DFT results

We ran B3LYP-D4/C-PCM on the second intermediate in the aqueous cleavage of the Si-C bond of Si(OH)F2-CH3 (a cluster model of a low-k organosilicate) by F⁻ with NH4⁺ (3 further explicit waters, etchant at 1 mol/L, its parts already together, associative path; at this point: adduct) and found that its distance between the central Si and the leaving C is 1.917 Å.